Relaxed structures from a DFT study of these cases:
- a Si vacancy with added 4 H near the interface of HfO2 on Si(001)
- a Si vacancy near the interface of HfO2 on Si(001)

They can include metastable forms and reference structures, such as a clean host or a free molecule. Learned potentials proposed many of the starting structures, and made any amorphous part.

A periodic cell (H8Hf39O90Si103, charge +2), relaxed in r2SCAN:
240
Lattice="10.8885 0 0 0 10.8885 0 -0.3885 -0.5417 31.6355" pbc="T T T"
O 1.33 9.36 0.164
O 1.177 4.149 0.29
Si 7.642 8.396 0.374
Si 0.157 10.486 0.384
Si 5.369 10.729 0.419
Si 2.398 3.082 0.524
Si 10.857 5.198 0.638
Si 7.454 3.188 0.715
Si 5.832 4.978 0.708
Si 2.398 8.226 0.661
Si 1.23 1.322 1.663
Si 9.326 9.488 1.686
Si 6.542 1.354 1.829
Si 9.295 4.035 1.918
Si 3.973 4.114 1.91
Si 1.141 6.758 1.944
Si 6.695 6.805 1.883
Si 3.93 9.511 1.856
Si 8.011 -0.007 3.095
Si 10.722 2.611 3.127
Si 2.547 0.023 3.151
Si 2.577 5.45 3.248
Si 5.279 8.137 3.207
Si 10.626 8.162 3.178
Si 5.216 2.672 3.261
Si 8.045 5.484 3.281
Si 9.362 1.3 4.518
Si 1.194 4.015 4.502
Si 6.631 4.063 4.549
Si 1.163 9.519 4.488
Si 6.672 9.518 4.502
Si 3.885 1.316 4.593
Si 3.919 6.802 4.592
Si 9.392 6.808 4.629
Si 5.293 -0.035 5.894
Si 10.701 -0.04 5.904
Si 2.534 2.699 5.921
Si 7.999 2.687 5.88
Si 5.268 5.419 5.931
Si 10.76 5.402 5.904
Si 2.516 8.17 5.895
Si 7.991 8.174 5.922
Si 1.192 1.315 7.24
Si 9.373 4.04 7.22
Si 3.924 9.491 7.231
Si 6.655 1.317 7.261
Si 3.914 4.044 7.281
Si 1.217 6.763 7.274
Si 6.651 6.782 7.252
Si 9.366 9.491 7.29
Si 2.562 -0.032 8.597
Si 5.284 2.68 8.637
Si 10.722 2.693 8.582
Si 8.021 5.416 8.588
Si 5.265 8.133 8.601
Si 10.721 8.12 8.647
Si 7.997 -0.034 8.661
Si 2.563 5.415 8.667
Si 6.681 4.059 9.943
Si 3.901 1.309 9.975
Si 9.419 1.331 9.953
Si 1.167 4.023 9.971
Si 9.371 6.731 9.99
Si 3.961 6.773 9.989
Si 1.238 9.48 9.959
Si 6.61 9.463 9.985
Si -0.108 -0.026 11.323
Si 2.503 2.658 11.336
Si 8.091 2.741 11.287
Si 5.326 5.404 11.336
Si 7.952 8.063 11.343
Si 5.229 -0.063 11.357
Si 10.731 5.394 11.392
Si 2.583 8.136 11.351
Si 6.744 1.302 12.49
Si 9.407 9.428 12.549
Si 3.85 4.093 12.582
Si 1.268 6.743 12.699
Si 1.211 1.299 12.781
Si 9.39 4.038 12.782
Si 6.643 6.703 12.792
Si 3.896 9.466 12.777
H 4.639 3.178 13.421
H 6.112 2.114 13.548
Si 8.062 -0.043 13.804
Si 10.714 8.109 13.947
Si 2.651 5.41 14.094
Si 5.232 8.063 14.142
Si 2.522 -0.087 14.21
Si -0.113 2.702 14.174
Si 8.025 5.369 14.222
H 4.792 1.8 14.717
H 5.66 3.576 14.869
Si 6.676 9.58 15.137
Si 9.241 1.3 15.288
Si 9.489 6.76 15.392
Si 1.103 9.379 15.424
Si 1.323 4.075 15.499
Si 3.938 6.713 15.634
Si 3.874 1.156 15.685
Si 6.702 4.139 15.762
Si 8.106 8.327 16.469
Si 10.324 10.588 16.571
Si 0.351 5.853 16.736
Si 2.002 7.609 16.67
Si 5.548 -0.075 16.807
Si 7.69 2.262 16.808
Si 2.928 2.966 16.921
Si 5.174 5.251 17.172
O 9.169 9.476 17.189
O 6.619 1.089 17.302
O 6.975 7.616 17.334
O 4.069 4.024 17.515
O 10.596 0.411 18.02
H 8.445 2.732 17.991
O 5.051 9.817 18.002
H 2.21 8.048 18.066
O -0.02 5.389 18.225
O 2.345 2.355 18.305
O 5.678 5.805 18.615
Hf 5.976 7.986 19.09
Hf 9.233 10.229 19.329
O 7.733 8.965 19.402
Hf 1.004 1.401 19.491
O 1.677 10.294 19.541
O 3.902 7.883 19.604
Hf 3.672 9.985 19.744
O 10.57 2.832 19.789
O 8.566 6.139 19.843
O 8.083 0.894 19.884
O 4.354 1.044 19.921
O 5.987 3.024 20.031
Hf 10.103 4.851 19.994
Hf 3.966 3.155 20.271
O 10.131 8.737 20.297
O 2.499 4.544 20.504
Hf 6.838 4.949 20.502
O 5.498 9.701 20.639
O 8.512 3.771 20.695
O 10.489 0.373 20.79
Hf 6.255 0.861 20.795
O 6.53 7.136 20.807
O 2.103 1.958 21.086
O 4.825 5.047 21.107
Hf 3.334 6.602 21.164
Hf 8.406 7.856 21.195
Hf 9.208 1.997 21.408
O 0.355 5.276 21.547
Hf 0.857 9.569 21.491
O 1.524 7.64 21.591
O 2.948 10.062 21.65
O 7.645 9.895 21.879
O 7.299 1.93 22.195
O 4.08 2.847 22.279
Hf 1.657 3.808 22.305
O 9.141 6.337 22.414
O 4.41 7.663 22.352
O 6.914 4.918 22.534
O -0.219 2.822 22.566
O 5.243 0.435 22.658
Hf 3.2 0.85 22.781
O 10.178 8.729 22.838
Hf 5.712 9.088 22.769
O 3.033 5.423 22.951
Hf 0.162 6.762 23.011
O 1.071 -0.253 23.275
Hf 5.022 4.522 23.265
O 7.441 7.971 23.267
O 9.231 0.775 23.393
O 2.042 2.257 23.695
Hf 8.629 9.764 23.731
Hf 7.847 6.014 24.034
Hf 0.211 1.477 24.105
Hf 6.78 1.487 24.11
O 0.861 5.037 24.066
O 1.631 7.728 24.356
O 6.696 10.353 24.442
O 3.294 -0.264 24.514
O 6.007 3.255 24.456
O 5.733 6.003 24.521
O 9.933 6.661 24.843
O 4.977 8.595 24.761
Hf 2.617 5.994 24.962
O 3.672 4.242 25.102
O 8.554 4.423 25.216
Hf 1.656 9.571 25.285
O 5.119 1.329 25.578
O 0.255 2.86 25.553
O 8.892 9.62 25.713
O 0.725 0.395 25.81
O 8.008 1.516 25.763
Hf 10.518 4.801 25.774
O 7.653 7.042 25.86
Hf 4.787 10.273 25.906
Hf 5.675 7.257 26.107
Hf 4.392 2.992 26.413
O 3.659 6.838 26.496
O 1.411 5.654 26.554
Hf 9.409 7.77 26.583
Hf 7.794 3.298 26.839
O 0.361 8.695 26.761
O 3.061 9.479 26.802
O 5.935 4.206 26.905
O 6.242 9.207 27.055
Hf 8.018 -0.123 27.307
O 2.513 2.701 27.345
Hf 0.483 1.83 27.373
O 9.77 3.381 27.363
O 9.896 5.99 27.515
O 4.494 0.338 27.936
O 9.824 0.499 27.875
O 7.087 1.711 28.001
Hf 2.318 6.675 28.12
O 6.119 6.745 28.119
O 8.894 8.9 28.224
O 1.437 0.225 28.564
O 7.825 4.331 28.745
O 3.671 5.309 28.689
Hf -0.064 9.723 28.687
O 4.732 2.966 28.773
Hf 3.129 9.935 28.81
Hf 5.859 4.903 28.877
Hf 10.082 4.626 29.018
O 1.655 8.469 29.024
O 0.534 2.984 29.1
Hf 2.51 3.636 29.147
O 6.947 -0.422 29.195
O 1.194 5.376 29.193
Hf 6.392 8.497 29.165
Hf 5.636 1.178 29.267
O 4.417 8.486 29.278
O 7.501 7.369 30.495
O 10.194 10.247 30.516
O 4.436 0.004 30.662
O 2.78 2.445 30.742
O 5.355 4.882 30.801
H 7.298 2.307 30.881
O 9.751 5.127 30.918
H 2.663 7.004 31.147
O 6.106 9.043 31.606

A periodic cell (H8Hf39O90Si103, charge +2), relaxed in r2SCAN:
240
Lattice="10.8885 0 0 0 10.8885 0 -0.3885 -0.5417 31.6355" pbc="T T T"
O 1.352 9.344 0.163
O 1.2 4.133 0.284
Si 7.658 8.378 0.366
Si 0.175 10.466 0.386
Si 5.386 10.715 0.419
Si 2.42 3.062 0.517
Si 10.879 5.179 0.639
Si 7.474 3.172 0.712
Si 5.849 4.96 0.706
Si 2.419 8.208 0.656
Si 1.254 1.301 1.656
Si 9.348 9.463 1.679
Si 6.568 1.332 1.827
Si 9.319 4.013 1.916
Si 3.996 4.09 1.905
Si 1.166 6.737 1.942
Si 6.716 6.782 1.877
Si 3.953 9.489 1.855
Si 2.572 0 3.149
Si 8.038 -0.033 3.09
Si 10.752 2.588 3.124
Si 2.61 5.429 3.245
Si 5.303 8.11 3.206
Si 10.653 8.138 3.175
Si 5.242 2.646 3.256
Si 8.069 5.458 3.279
Si 9.368 1.298 4.511
Si 1.204 4.013 4.496
Si 6.631 4.059 4.545
Si 1.168 9.518 4.487
Si 6.679 9.511 4.499
Si 3.891 1.313 4.588
Si 3.922 6.802 4.594
Si 9.395 6.803 4.623
Si 5.306 -0.046 5.891
Si 10.715 -0.047 5.901
Si 2.549 2.691 5.92
Si 8.011 2.676 5.875
Si 5.279 5.409 5.928
Si 10.773 5.392 5.901
Si 2.529 8.163 5.895
Si 8.003 8.162 5.923
Si 1.178 1.336 7.238
Si 9.358 4.056 7.213
Si 3.912 9.512 7.231
Si 6.64 1.333 7.256
Si 3.899 4.063 7.281
Si 1.2 6.78 7.271
Si 6.634 6.796 7.251
Si 9.352 9.51 7.286
Si 2.558 -0.022 8.596
Si 5.278 2.69 8.636
Si 10.716 2.703 8.581
Si 8.014 5.423 8.587
Si 5.258 8.142 8.601
Si 10.715 8.129 8.647
Si 7.99 -0.025 8.66
Si 2.554 5.423 8.666
Si 6.651 4.088 9.943
Si 3.87 1.346 9.973
Si 9.39 1.363 9.95
Si 1.134 4.058 9.971
Si 3.931 6.804 9.988
Si 9.338 6.763 9.988
Si 1.21 9.515 9.958
Si 6.582 9.495 9.984
Si -0.132 -0.001 11.323
Si 2.478 2.686 11.336
Si 8.069 2.765 11.287
Si 5.301 5.428 11.336
Si 7.928 8.088 11.345
Si 5.205 -0.037 11.357
Si 10.706 5.419 11.393
Si 2.561 8.162 11.351
Si 6.71 1.339 12.489
Si 3.812 4.132 12.584
Si 9.37 9.467 12.55
Si 1.23 6.783 12.697
Si 1.177 1.337 12.78
Si 9.354 4.073 12.783
Si 6.607 6.736 12.792
Si 3.862 9.504 12.777
H 4.582 3.214 13.44
H 6.072 2.169 13.528
Si 8.028 -0.008 13.809
Si 10.683 8.143 13.949
Si 2.617 5.448 14.095
Si 5.2 8.094 14.144
Si 2.492 -0.054 14.21
Si -0.143 2.734 14.177
Si 7.993 5.398 14.222
H 4.776 1.815 14.715
H 5.635 3.601 14.871
Si 6.646 9.61 15.139
Si 9.21 1.334 15.294
Si 9.459 6.789 15.391
Si 1.074 9.413 15.424
Si 1.295 4.109 15.498
Si 3.905 6.746 15.635
Si 3.848 1.186 15.682
Si 6.673 4.169 15.765
Si 8.078 8.355 16.469
Si 10.295 -0.271 16.572
Si 0.322 5.883 16.739
Si 1.972 7.643 16.673
Si 5.521 -0.049 16.81
Si 7.661 2.292 16.816
Si 2.904 2.995 16.92
Si 5.147 5.279 17.174
O 9.142 9.503 17.189
O 6.588 1.118 17.305
O 6.948 7.641 17.333
O 4.042 4.052 17.516
O 10.572 0.433 18.023
H 8.413 2.761 18.002
O 5.028 9.839 18.003
H 2.177 8.083 18.069
O -0.043 5.414 18.227
O 2.322 2.373 18.3
O 5.656 5.829 18.617
Hf 5.959 8.006 19.096
Hf 9.216 10.245 19.332
O 7.719 8.979 19.404
Hf 0.987 1.418 19.491
O 1.659 10.312 19.54
O 3.884 7.901 19.604
Hf 3.654 10.002 19.744
O 10.554 2.85 19.79
O 8.547 6.153 19.843
O 8.065 0.91 19.885
O 4.336 1.062 19.922
O 5.972 3.04 20.03
Hf 10.086 4.868 19.996
Hf 3.95 3.171 20.272
O 10.117 8.751 20.298
O 2.484 4.56 20.504
Hf 6.822 4.965 20.504
O 5.484 9.718 20.637
O 8.496 3.786 20.697
O 10.473 0.389 20.791
Hf 6.237 0.879 20.796
O 6.515 7.153 20.811
O 2.087 1.975 21.084
O 4.811 5.062 21.108
Hf 3.318 6.617 21.164
Hf 8.393 7.87 21.198
Hf 9.192 2.012 21.41
O 0.342 5.289 21.548
Hf 0.841 9.583 21.492
O 1.509 7.654 21.591
O 2.932 10.076 21.649
O 7.634 9.903 21.879
O 7.285 1.944 22.196
O 4.065 2.861 22.278
Hf 1.643 3.821 22.306
O 9.129 6.348 22.413
O 4.394 7.679 22.353
O 6.901 4.929 22.535
O -0.234 2.835 22.568
O 5.23 0.448 22.658
Hf 3.186 0.862 22.782
O 10.166 8.74 22.839
Hf 5.701 9.099 22.768
O 3.02 5.436 22.951
Hf 0.149 6.774 23.012
O 1.059 -0.241 23.275
Hf 5.008 4.535 23.265
O 7.429 7.982 23.27
O 9.216 0.788 23.395
O 2.028 2.269 23.695
Hf 8.617 9.774 23.733
Hf 7.837 6.023 24.035
Hf 0.198 1.488 24.106
Hf 6.771 1.498 24.113
O 0.85 5.049 24.066
O 1.62 7.74 24.356
O 6.684 10.364 24.44
O 3.285 -0.25 24.515
O 5.986 3.261 24.454
O 5.724 6.014 24.522
O 9.923 6.67 24.844
O 4.967 8.604 24.762
Hf 2.606 6.006 24.963
O 3.661 4.256 25.101
O 8.545 4.43 25.217
Hf 1.647 9.581 25.286
O 5.116 1.336 25.587
O 0.247 2.87 25.553
O 8.88 9.629 25.715
O 0.714 0.404 25.809
O 8 1.525 25.766
Hf 10.51 4.81 25.775
O 7.645 7.05 25.862
Hf 4.78 10.281 25.908
Hf 5.667 7.267 26.109
Hf 4.389 3.005 26.41
O 3.651 6.845 26.498
O 1.402 5.664 26.555
Hf 9.399 7.777 26.585
Hf 7.791 3.305 26.846
O 0.351 8.705 26.759
O 3.053 9.487 26.801
O 5.934 4.215 26.903
O 6.234 9.214 27.056
Hf 8.012 -0.115 27.312
O 2.508 2.708 27.342
Hf 0.479 1.837 27.373
O 9.767 3.389 27.366
O 9.889 5.998 27.517
O 4.488 0.34 27.941
O 9.819 0.507 27.878
O 7.084 1.718 28.008
Hf 2.314 6.678 28.123
O 6.111 6.752 28.12
O 8.886 8.908 28.225
O 1.433 0.23 28.561
O 7.822 4.338 28.748
O 3.668 5.312 28.692
Hf -0.068 9.729 28.684
O 4.729 2.972 28.763
Hf 3.124 9.937 28.811
Hf 5.856 4.909 28.877
Hf 10.081 4.631 29.021
O 1.65 8.472 29.021
O 0.532 2.987 29.101
Hf 2.509 3.636 29.147
O 6.942 -0.417 29.196
O 1.19 5.379 29.194
Hf 6.39 8.501 29.169
Hf 5.63 1.183 29.27
O 4.413 8.49 29.279
O 7.507 7.356 30.483
O 10.207 10.233 30.521
O 4.448 0.001 30.671
O 2.792 2.429 30.728
O 5.357 4.87 30.801
H 7.317 2.295 30.878
O 9.76 5.112 30.927
H 2.683 6.988 31.14
O 6.121 9.028 31.596

A periodic cell (H8Hf39O90Si103), relaxed in r2SCAN:
240
Lattice="10.8885 0 0 0 10.8885 0 -0.3885 -0.5417 31.6355" pbc="T T T"
O 1.335 9.34 0.149
O 1.197 4.134 0.26
Si 7.644 8.366 0.369
Si 0.166 10.47 0.394
Si 5.365 10.696 0.418
Si 2.412 3.059 0.525
Si 10.877 5.176 0.643
Si 7.455 3.168 0.714
Si 5.834 4.961 0.713
Si 2.4 8.208 0.668
Si 1.244 1.301 1.664
Si 9.332 9.462 1.677
Si 6.549 1.323 1.818
Si 9.311 4.01 1.911
Si 3.98 4.092 1.909
Si 6.704 6.78 1.883
Si 3.935 9.485 1.865
Si 1.152 6.734 1.951
Si 8.022 -0.034 3.089
Si 10.735 2.588 3.129
Si 2.559 0.002 3.158
Si 5.29 8.11 3.213
Si 10.636 8.138 3.179
Si 5.228 2.643 3.254
Si 2.596 5.43 3.253
Si 8.06 5.456 3.279
Si 9.362 1.287 4.521
Si 1.201 4.003 4.51
Si 6.631 4.047 4.547
Si 1.163 9.508 4.497
Si 6.676 9.503 4.507
Si 3.89 1.304 4.6
Si 3.919 6.791 4.605
Si 9.394 6.791 4.633
Si 5.301 -0.053 5.895
Si 10.706 -0.054 5.902
Si 2.544 2.683 5.923
Si 8.005 2.671 5.876
Si 5.277 5.399 5.929
Si 10.768 5.388 5.906
Si 2.523 8.156 5.898
Si 7.999 8.155 5.922
Si 1.184 1.314 7.249
Si 9.365 4.037 7.227
Si 3.917 9.492 7.242
Si 6.649 1.315 7.269
Si 3.909 4.043 7.294
Si 1.21 6.763 7.287
Si 6.644 6.778 7.259
Si 9.36 9.488 7.298
Si 2.56 -0.037 8.594
Si 5.284 2.674 8.637
Si 10.721 2.687 8.579
Si 8.022 5.413 8.585
Si 5.263 8.125 8.6
Si 10.719 8.116 8.648
Si 7.998 -0.041 8.657
Si 2.563 5.41 8.667
Si 3.885 1.316 9.983
Si 9.407 1.338 9.96
Si 1.148 4.034 9.98
Si 6.672 4.067 9.95
Si 9.354 6.74 10.002
Si 3.949 6.782 10.003
Si 1.226 9.489 9.971
Si 6.597 9.469 9.99
Si 5.219 -0.06 11.347
Si -0.117 -0.022 11.322
Si 2.49 2.664 11.327
Si 8.085 2.746 11.279
Si 5.321 5.407 11.334
Si 7.941 8.069 11.339
Si 10.722 5.398 11.388
Si 2.577 8.142 11.352
Si 6.728 1.315 12.485
Si 3.833 4.102 12.584
Si 9.383 9.448 12.559
Si 1.25 6.758 12.708
Si 1.196 1.314 12.789
Si 9.376 4.048 12.791
Si 6.627 6.715 12.802
Si 3.888 9.476 12.789
H 4.6 3.177 13.43
H 6.067 2.15 13.502
Si 8.037 -0.024 13.793
Si 10.7 8.12 13.938
Si 2.641 5.418 14.087
Si 5.225 8.073 14.137
Si 2.515 -0.07 14.199
Si -0.119 2.714 14.172
Si 8.023 5.381 14.209
H 4.8 1.803 14.764
H 5.642 3.6 14.868
Si 6.681 9.584 15.153
Si 9.229 1.304 15.286
Si 9.484 6.772 15.403
Si 1.094 9.394 15.417
Si 1.327 4.086 15.517
Si 3.928 6.72 15.636
Si 3.859 1.159 15.712
Si 6.694 4.152 15.758
Si 8.11 8.332 16.444
Si 10.319 10.597 16.557
Si 0.343 5.859 16.719
Si 1.987 7.615 16.656
Si 5.542 -0.072 16.794
Si 7.672 2.265 16.79
Si 2.93 2.978 16.92
Si 5.169 5.258 17.164
O 9.171 9.485 17.206
O 6.604 1.098 17.319
O 6.996 7.626 17.354
O 4.074 4.026 17.56
O 10.597 0.425 18.017
H 8.424 2.745 17.976
O 5.058 9.824 18.021
H 2.183 8.058 18.055
O -0.029 5.411 18.226
O 2.357 2.384 18.334
O 5.685 5.814 18.616
Hf 5.98 7.999 19.062
Hf 9.229 10.235 19.311
O 7.724 8.983 19.422
Hf 0.995 1.408 19.47
O 1.677 10.307 19.546
O 3.901 7.895 19.608
Hf 3.676 9.994 19.732
O 10.567 2.844 19.792
O 8.077 0.899 19.889
O 4.334 1.061 19.927
O 8.564 6.157 19.856
O 5.97 3.03 20.043
Hf 10.102 4.866 19.976
Hf 3.938 3.171 20.219
O 10.124 8.751 20.302
O 2.485 4.566 20.497
Hf 6.826 4.97 20.483
O 8.499 3.782 20.669
O 5.487 9.732 20.656
O 10.484 0.385 20.786
Hf 6.243 0.898 20.787
O 6.522 7.153 20.803
O 2.083 1.971 21.081
O 4.814 5.066 21.092
Hf 3.333 6.62 21.155
Hf 8.393 7.868 21.193
Hf 9.205 2.014 21.39
O 0.344 5.284 21.547
Hf 0.854 9.586 21.485
O 1.516 7.653 21.59
O 2.945 10.076 21.65
O 7.636 9.901 21.896
O 7.305 1.948 22.193
O 4.047 2.879 22.252
Hf 1.658 3.817 22.293
O 9.137 6.351 22.425
O 4.406 7.675 22.356
O 6.904 4.935 22.523
O -0.227 2.833 22.566
O 5.242 0.476 22.661
Hf 3.198 0.874 22.761
O 10.177 8.74 22.847
Hf 5.707 9.107 22.763
O 3.026 5.438 22.948
Hf 0.159 6.771 23.008
Hf 5.01 4.534 23.243
O 1.066 -0.241 23.274
O 7.429 7.975 23.274
O 9.222 0.783 23.405
O 2.037 2.268 23.693
Hf 8.624 9.769 23.732
Hf 7.84 6.018 24.032
Hf 0.207 1.489 24.099
Hf 6.783 1.494 24.105
O 0.859 5.049 24.068
O 5.978 3.251 24.427
O 1.633 7.74 24.354
O 6.683 10.363 24.44
O 3.298 -0.241 24.508
O 5.729 6.004 24.523
O 9.935 6.667 24.849
O 4.971 8.602 24.765
Hf 2.615 6.005 24.961
O 3.666 4.254 25.102
O 8.551 4.426 25.223
Hf 1.658 9.586 25.278
O 5.134 1.337 25.605
O 0.254 2.87 25.55
O 8.87 9.624 25.719
O 0.723 0.408 25.805
O 8 1.521 25.773
Hf 10.52 4.813 25.778
O 7.654 7.046 25.861
Hf 4.783 10.28 25.908
Hf 5.677 7.265 26.106
Hf 4.394 3.004 26.411
O 3.663 6.844 26.497
O 1.414 5.67 26.559
Hf 9.411 7.778 26.584
O 0.353 8.715 26.742
O 3.055 9.496 26.798
Hf 7.805 3.294 26.856
O 5.949 4.199 26.902
O 6.235 9.207 27.06
Hf 8.014 -0.127 27.321
O 2.517 2.702 27.345
Hf 0.486 1.834 27.369
O 9.781 3.389 27.367
O 9.898 6 27.521
O 9.824 0.507 27.875
O 4.499 0.329 27.95
O 7.098 1.707 28.025
Hf 2.345 6.681 28.131
O 6.122 6.74 28.118
O 8.9 8.907 28.227
O 1.44 0.23 28.558
O 3.685 5.296 28.682
Hf -0.064 9.729 28.694
O 4.741 2.959 28.766
O 7.834 4.33 28.75
Hf 3.127 9.939 28.822
Hf 5.868 4.898 28.884
Hf 10.101 4.634 29.027
O 1.645 8.473 29.011
O 0.542 2.985 29.098
O 6.939 -0.436 29.202
Hf 2.518 3.628 29.156
O 1.21 5.378 29.192
O 4.378 8.439 29.241
Hf 6.364 8.485 29.183
Hf 5.64 1.173 29.286
O 7.494 7.344 30.479
O 10.211 10.245 30.519
O 4.424 -0.042 30.645
O 2.79 2.418 30.73
O 5.361 4.865 30.798
H 7.279 2.296 30.869
O 9.773 5.121 30.92
H 2.664 6.99 31.148
O 6.091 9.004 31.567

A periodic cell (H8Hf39O90Si103, charge +1, net moment 1 μB), relaxed in r2SCAN:
240
Lattice="10.8885 0 0 0 10.8885 0 -0.3885 -0.5417 31.6355" pbc="T T T"
O 1.329 9.355 0.154
O 1.187 4.146 0.269
Si 7.638 8.383 0.369
Si 0.157 10.482 0.39
Si 5.361 10.714 0.416
Si 2.403 3.073 0.522
Si 10.866 5.19 0.64
Si 7.451 3.182 0.712
Si 5.829 4.973 0.71
Si 2.394 8.22 0.663
Si 1.235 1.315 1.659
Si 9.325 9.476 1.676
Si 6.542 1.34 1.819
Si 9.302 4.025 1.911
Si 3.973 4.105 1.906
Si 1.143 6.749 1.946
Si 6.696 6.794 1.88
Si 3.929 9.5 1.859
Si 8.014 -0.019 3.088
Si 10.727 2.602 3.126
Si 2.55 0.016 3.152
Si 2.587 5.444 3.248
Si 5.282 8.125 3.208
Si 10.628 8.152 3.176
Si 5.22 2.659 3.253
Si 8.05 5.471 3.278
Si 9.356 1.3 4.515
Si 1.193 4.016 4.502
Si 6.623 4.061 4.544
Si 1.156 9.521 4.49
Si 6.668 9.517 4.501
Si 3.881 1.316 4.593
Si 3.912 6.804 4.597
Si 9.386 6.805 4.627
Si 5.293 -0.038 5.892
Si 10.699 -0.041 5.901
Si 2.535 2.697 5.92
Si 7.997 2.684 5.876
Si 5.268 5.415 5.928
Si 10.76 5.4 5.902
Si 2.515 8.17 5.895
Si 7.99 8.169 5.92
Si 1.178 1.327 7.242
Si 9.36 4.049 7.22
Si 3.911 9.504 7.234
Si 6.642 1.327 7.262
Si 3.901 4.055 7.285
Si 1.203 6.774 7.278
Si 6.637 6.791 7.253
Si 9.353 9.501 7.291
Si 2.554 -0.024 8.595
Si 5.276 2.686 8.636
Si 10.714 2.7 8.581
Si 8.014 5.423 8.586
Si 5.256 8.139 8.6
Si 10.712 8.128 8.647
Si 7.989 -0.028 8.659
Si 2.554 5.422 8.666
Si 6.663 4.077 9.945
Si 3.88 1.328 9.978
Si 9.4 1.349 9.956
Si 1.144 4.044 9.975
Si 9.349 6.75 9.995
Si 3.942 6.792 9.994
Si 1.22 9.5 9.964
Si 6.591 9.48 9.987
Si -0.124 -0.011 11.323
Si 2.485 2.674 11.334
Si 8.076 2.756 11.285
Si 5.311 5.419 11.335
Si 7.935 8.079 11.343
Si 5.213 -0.048 11.353
Si 10.715 5.409 11.392
Si 2.569 8.153 11.352
Si 6.723 1.323 12.488
Si 3.829 4.114 12.583
Si 9.383 9.452 12.554
Si 1.246 6.766 12.703
Si 1.19 1.321 12.785
Si 9.369 4.058 12.787
Si 6.621 6.723 12.796
Si 3.878 9.487 12.783
H 4.608 3.196 13.427
H 6.079 2.146 13.529
Si 8.038 -0.02 13.801
Si 10.695 8.129 13.944
Si 2.633 5.429 14.093
Si 5.215 8.082 14.141
Si 2.506 -0.064 14.206
Si -0.129 2.722 14.175
Si 8.01 5.388 14.217
H 4.784 1.814 14.737
H 5.643 3.596 14.873
Si 6.665 9.597 15.145
Si 9.222 1.317 15.29
Si 9.473 6.78 15.397
Si 1.086 9.401 15.422
Si 1.312 4.095 15.508
Si 3.92 6.731 15.637
Si 3.855 1.173 15.697
Si 6.687 4.16 15.764
Si 8.095 8.344 16.458
Si 10.309 -0.282 16.566
Si 0.333 5.87 16.73
Si 1.982 7.627 16.665
Si 5.533 -0.059 16.803
Si 7.67 2.278 16.805
Si 2.917 2.986 16.921
Si 5.16 5.268 17.17
O 9.157 9.494 17.197
O 6.599 1.107 17.312
O 6.971 7.634 17.343
O 4.058 4.04 17.538
O 10.584 0.429 18.02
H 8.424 2.75 17.99
O 5.043 9.833 18.011
H 2.183 8.066 18.063
O -0.035 5.413 18.227
O 2.339 2.38 18.317
O 5.67 5.823 18.618
Hf 5.968 8.004 19.08
Hf 9.221 10.243 19.323
O 7.72 8.983 19.412
Hf 0.99 1.415 19.482
O 1.667 10.311 19.543
O 3.892 7.9 19.606
Hf 3.664 10.001 19.739
O 10.558 2.849 19.79
O 8.555 6.157 19.849
O 8.07 0.907 19.887
O 4.335 1.063 19.924
O 5.971 3.037 20.037
Hf 10.093 4.869 19.987
Hf 3.944 3.174 20.25
O 10.118 8.754 20.301
O 2.484 4.566 20.502
Hf 6.823 4.969 20.495
O 5.485 9.727 20.646
O 8.497 3.787 20.685
O 10.477 0.389 20.789
Hf 6.239 0.889 20.792
O 6.517 7.155 20.806
O 2.085 1.976 21.083
O 4.811 5.066 21.101
Hf 3.325 6.622 21.161
Hf 8.391 7.872 21.196
Hf 9.197 2.015 21.402
O 0.341 5.29 21.547
Hf 0.846 9.588 21.49
O 1.512 7.656 21.591
O 2.938 10.079 21.649
O 7.633 9.907 21.887
O 7.293 1.948 22.195
O 4.056 2.872 22.267
Hf 1.648 3.823 22.3
O 9.131 6.354 22.419
O 4.4 7.68 22.355
O 6.901 4.936 22.53
O -0.232 2.838 22.566
O 5.234 0.463 22.659
Hf 3.189 0.87 22.774
O 10.171 8.745 22.844
Hf 5.702 9.107 22.767
O 3.022 5.441 22.951
Hf 0.152 6.777 23.011
O 1.062 -0.235 23.273
Hf 5.008 4.539 23.256
O 7.428 7.983 23.271
O 9.219 0.789 23.398
O 2.031 2.273 23.694
Hf 8.619 9.776 23.733
Hf 7.837 6.025 24.035
Hf 0.201 1.493 24.103
Hf 6.774 1.5 24.11
O 0.852 5.053 24.068
O 5.983 3.262 24.442
O 1.624 7.744 24.355
O 6.682 10.367 24.44
O 3.288 -0.242 24.512
O 5.725 6.014 24.523
O 9.926 6.674 24.846
O 4.967 8.608 24.764
Hf 2.609 6.01 24.963
O 3.662 4.259 25.103
O 8.545 4.434 25.22
Hf 1.649 9.587 25.284
O 5.12 1.342 25.594
O 0.248 2.875 25.552
O 8.873 9.632 25.717
O 0.716 0.411 25.806
O 7.997 1.527 25.768
Hf 10.512 4.817 25.778
O 7.647 7.054 25.861
Hf 4.777 10.285 25.91
Hf 5.67 7.271 26.108
Hf 4.387 3.008 26.413
O 3.655 6.851 26.497
O 1.405 5.673 26.557
Hf 9.403 7.783 26.586
O 0.349 8.715 26.751
O 3.049 9.498 26.801
Hf 7.794 3.305 26.85
O 5.937 4.212 26.903
O 6.231 9.216 27.058
Hf 8.009 -0.117 27.317
O 2.508 2.71 27.344
Hf 0.478 1.841 27.372
O 9.77 3.395 27.365
O 9.89 6.004 27.518
O 4.489 0.34 27.945
O 9.817 0.512 27.875
O 7.086 1.717 28.014
Hf 2.328 6.687 28.129
O 6.114 6.751 28.118
O 8.89 8.913 28.226
O 1.432 0.237 28.56
O 7.824 4.339 28.748
O 3.673 5.31 28.685
Hf -0.071 9.736 28.692
O 4.731 2.97 28.766
Hf 3.121 9.946 28.82
Hf 5.858 4.909 28.881
Hf 10.087 4.639 29.024
O 1.642 8.48 29.018
O 0.532 2.993 29.098
O 6.935 -0.422 29.199
Hf 2.508 3.639 29.152
O 1.197 5.386 29.192
Hf 6.368 8.499 29.177
Hf 5.631 1.184 29.278
O 4.386 8.465 29.255
O 7.491 7.359 30.483
O 10.198 10.253 30.518
O 4.422 -0.018 30.651
O 2.781 2.433 30.731
O 5.351 4.878 30.798
H 7.284 2.308 30.872
O 9.758 5.129 30.92
H 2.659 7.001 31.146
O 6.092 9.024 31.579
